Simulation summary

When In5AlAs4P2 in P1 is calculated with DFT-r2SCAN, the mean electron mass is 0.06 m_e.
When Cu2CdGeSe3S in Cm is calculated with DFT-r2SCAN, the mean electron mass is 0.06 m_e.
We ran rVV10 on an isolated sheet of YSiTe3 in P-31m (number of layers: 1) and found that its mean electron mass is 0.39 m_e.
We ran LAK on SrNb2O6 in C2/m and found that its mean electron mass is 1.18 m_e.
We ran DFT-PBEsol on Ga3AlBAs5 in Cm and found that its mean electron mass is 0.29 m_e.
When CsRbLi2Cd2Te4 in C222 is calculated with PBEsol+D3, the mean electron mass is 0.15 m_e.
When an isolated sheet of HfSSe in C2/m (5L) is calculated with HSE06+D3(BJ), the mean electron mass is 0.37 m_e.
When an isolated sheet of Ga2SnI6 in R3 (4L) is calculated with rVV10 (remark: doubtful), the mean electron mass is 0.30 m_e.
When an isolated sheet of SiSb2Te4 in R-3m (2L) is calculated with optPBE-vdW, the mean electron mass is 0.08 m_e.
When Sn2SiN4 in Imma is calculated with SOGGA, the mean electron mass is 0.17 m_e.
When TaGaOBr2Cl2 in P1 is calculated with r2SCAN+rVV10 (remark: doubtful), the mean electron mass is 0.93 m_e.
When MgGeN2 in P21/c is calculated with DFT (LDA), the mean electron mass is 0.26 m_e.
We ran r2SCAN+D3(BJ) on In3GaTeSe3 in Pm and found that its mean electron mass is 0.12 m_e.
When Ir4BiAs3S4 in R3 is calculated with DFT-PBEsol, the mean electron mass is 0.58 m_e.
When Pb8Cd2TeS3Se6 in Pm is calculated with DFT-r2SCAN, the mean electron mass is 0.23 m_e.
We ran DFT-PBEsol on SrScAgSSe2 in Cmcm and found that its mean electron mass is 0.69 m_e.
We ran WC on Ca3SeC3 in P-6m2 and found that its mean electron mass is 1.16 m_e.
When Ti4Pt4AlInSb2 in I-4 is calculated with revTPSS (remark: doubtful), the mean electron mass is 0.70 m_e.
We ran DFT-PBEsol on Y7ScO12 in Pm and found that its mean electron mass is 0.72 m_e.
When a sheet of Ag2CdP2S6 in C2/c (1 layer) is calculated with rVV10, the mean electron mass is 0.20 m_e.
We ran DFT-HSE06 on a sheet of PdSeO3 in C2/m (1 layer) and found that its mean electron mass is 0.72 m_e.
When Al5As2P2Sb in Imm2 is calculated with DFT-r2SCAN (remark: doubtful), the mean electron mass is 0.32 m_e.
When ZnGePAs in Cc is calculated with DFT-r2SCAN (remark: doubtful), the mean electron mass is 0.22 m_e.
We ran optB88-vdW on a sheet of Y2CI2 in P-3m1 (2 layers) and found that its mean electron mass is 0.32 m_e.
When Sn2O3 in C2/m is calculated with DFT (LDA), the mean electron mass is 0.30 m_e.
When Cu2HgSiS3Se in Cm is calculated with r2SCAN+D3(BJ), the mean electron mass is 0.16 m_e.
When Sr2SbBr in R-3m is calculated with DFT-r2SCAN (remark: doubtful), the mean electron mass is 0.30 m_e.
We ran DFT (LDA) on GeBi2Se4 in R3m (remark: doubtful: the gap is so narrow that the bands may be inverted) and found that its mean electron mass is 0.14 m_e.
We ran HISS on RaBe2P2 in I4/mmm and found that its mean electron mass is 0.34 m_e.
When Mg6TeSe5 in C2/m is calculated with DFT-r2SCAN (remark: doubtful), the mean electron mass is 0.29 m_e.
We ran DFT-r2SCAN on HgIn2PbCl4 in C2/m and found that its mean electron mass is 0.41 m_e.
We ran MS0 on Re2SSe3 in P-1 and found that its mean electron mass is 0.78 m_e.